DFT results

[DFT-r2SCAN] PrMgSn in Pnma: abs(m_s) on Pr (SOC, no 4f moments) = 0.27 μ_B, total m_s (with SOC, excl. 4f) = 0.69 μB per formula unit
[DFT-r2SCAN] ErCoSn in Pnma, #62: abs(m_s) on Co (SOC, no 4f moments) = 1.57 μ_B
[r2SCAN+rVV10] Nd2USe5 in Pnma, #62: abs(m_s) on U (SOC, no 4f moments) = 1.87 μ_B, total m_s (with SOC, excl. 4f) = 0.08 μB per formula unit
[DFT-r2SCAN] LiNd2IrO6 in P21/c: abs(m_s) on Ir (SOC, no 4f moments) = 0.71 μ_B
[r2SCAN+U] Tb2Cu(SO4)2(TeO3)2 in P-1, #2: abs(m_s) on Cu (SOC, no 4f moments) = 0.75 μ_B
[DFT-r2SCAN] NaNd2OsO6 in P21/c, #14: abs(m_s) on Os (SOC, no 4f moments) = 1.34 μ_B, total m_s (with SOC, excl. 4f) = 0.07 μB per formula unit
[DFT-r2SCAN] Ho5Re2O12 in C2/m, #12: abs(m_s) on Re (SOC, no 4f moments) = 0.23 μ_B, total m_s (with SOC, excl. 4f) = 0.96 μB per formula unit
[r2SCAN+rVV10] Rb2Ho2PaSe6 in C2/m, #12: abs(m_s) on Pa (SOC, no 4f moments) = 0.88 μ_B, total m_s (with SOC, excl. 4f) = 0.89 μB per formula unit